DFT results

| Formula | Case | Method | Remark | Result |
|---|---|---|---|---|
| aqueous [Ru(C5H8NO4)(OH)(H2O)3]⁺ ion | octahedral, doublet, ligand bound by 1 amine N and 1 carboxyl O, protonated at carboxyl O; ligand, in any protonation state: L-glutamate | ωB97M-V/SMD//B3LYP-D4 with no outer waters | - | HOMO level -9.084 eV; orbital energy of the possibly diffuse LUMO -0.411 eV; solvation energy from a continuum solvent model -389.7 kJ mol⁻¹; dipole moment about the center of mass 15.81 D |
| product complex of the gas-phase ligand exchange Ru(acac)2(CO)2 + Si2H6 → RuH(acac)(CO)2 + CH3C(O)CHC(CH3)OSiH2SiH3 | singlet; acac: acetylacetonate | PBE0-D3(BJ)//ωB97X-D3(BJ) | not checked against measurements | H_rel (298 K, separated reactants as zero) -24.7 kJ mol⁻¹ |